Simulation summary

Task: estimate the r²SCAN result for zirconium hafnium titanium oxide (ZrHfTiO) in Immm, #71.
Answer: heat of formation -1.5 eV atom⁻¹